First-principles data

With GGA-PBEsol, we obtain for PtHf (#221) (at the lattice parameters of HfRu) a density of electronic states g(E) within roughly 0.2 eV on either side of the Fermi level of 0.772 states/eV per atom, a Fermi-surface average of vF of 6.537 10⁵ m/s, a Hill-averaged shear modulus GH of 36.57 GPa, an E_VRH of 105.0 GPa, a C11 of 290.8 GPa and a C12 of 266.6 GPa.
Calculations on B82 InNi2 (under 10 GPa) with PBEsol+SOC (remark: doubtful: the average over energy may be far from the value at the Fermi level itself, and can even change the other way) yield a density of electronic states g(E) within roughly 0.2 eV on either side of the Fermi level of 0.622 states/eV per atom.
Calculations on ordered CuGa1.5Al1.5 (#115) (under 20 GPa) with GGA-PBEsol yield a density of electronic states g(E) within roughly 0.2 eV on either side of the Fermi level of 0.297 states/eV per atom.
With r²SCAN, we obtain for Ga2InHg3C3 (#189) (remark: doubtful) a density of electronic states g(E) within roughly 0.2 eV on either side of the Fermi level of 0.167 states/eV per atom.
Calculations on Pb3Sr (#221) (-3% (001) biaxial strain) with r²SCAN (remark: doubtful) yield a density of electronic states g(E) within roughly 0.2 eV on either side of the Fermi level of 0.413 states/eV per atom, a Fermi-surface average of vF of 5.314 10⁵ m/s and an energy relative to the unstrained structure of 10.33 meV atom⁻¹.
Calculations on Cd3SSe2 (P-3m1) (at 3 GPa) with DFT-LDA (remark: doubtful) yield a density of electronic states g(E) within roughly 0.2 eV on either side of the Fermi level of 0.179 states/eV per atom.
With TPSS, we obtain for TaV3C4 (Cmmm) a density of electronic states g(E) within roughly 0.2 eV on either side of the Fermi level of 0.493 states/eV per atom.
Calculations on Au7GeSi (#156) with r2SCAN+rVV10 yield a density of electronic states g(E) within roughly 0.2 eV on either side of the Fermi level of 0.312 states/eV per atom.
With GGA-PBE, we obtain for Pb2GaHg2Pt (#166) (applied [0001]–[11-20] shear of +4.5%) a density of electronic states g(E) within roughly 0.2 eV on either side of the Fermi level of 0.381 states/eV per atom, an energy relative to the unstrained structure of 2.230 meV atom⁻¹ and a shear stress τ of 0.615 GPa.
With GGA-PBE, we obtain for nickel (Ni) a density of electronic states g(E) within roughly 0.2 eV on either side of the Fermi level of 1.597 states/eV per atom, a Fermi-surface average of vF of 2.933 10⁵ m/s, a spin polarisation of the electronic states near the Fermi level of -78.76 % and a highest spin moment of any atom of 0.661 Bohr magnetons. In the lab, Ni (Fm-3m) shows an ordered moment of 0.6 μB (fcc, for Ni, 0 K, neutron diffraction).
Calculations on niobium mononitride (NbN) (#186) with TPSS yield a density of electronic states g(E) within roughly 0.2 eV on either side of the Fermi level of 0.275 states/eV per atom and a Fermi-surface average of vF of 3.210 10⁵ m/s.
Calculations on MoIrSi (F-43m) with GGA-PBE yield a density of electronic states g(E) within roughly 0.2 eV on either side of the Fermi level of 0.769 states/eV per atom, a Hill-averaged shear modulus GH of 66.11 GPa, an E_VRH of 180.2 GPa, a C11 of 284.0 GPa, a C12 of 186.8 GPa and a C44 of 81.21 GPa.
Calculations on NiPt2Fe (#123) with r²SCAN yield a density of electronic states g(E) within roughly 0.2 eV on either side of the Fermi level of 0.576 states/eV per atom, a Fermi-surface average of vF of 4.318 10⁵ m/s, a spin polarisation of the electronic states near the Fermi level of -53.55 % and a highest spin moment of any atom of 3.462 Bohr magnetons.
Calculations on B2 ruthenium aluminide (under 2 GPa) with revPBE yield a density of electronic states g(E) within roughly 0.2 eV on either side of the Fermi level of 0.789 states/eV per atom and a Fermi-surface average of vF of 5.577 10⁵ m/s.
Calculations on InBNAs (P3m1) (at 1 GPa) with rev-vdW-DF2 yield a density of electronic states g(E) within roughly 0.2 eV on either side of the Fermi level of 0.385 states/eV per atom.
With GGA-PBE, we obtain for CrTiCSi (#160) (under 6 GPa) a density of electronic states g(E) within roughly 0.2 eV on either side of the Fermi level of 0.933 states/eV per atom and a Fermi-surface average of vF of 2.337 10⁵ m/s.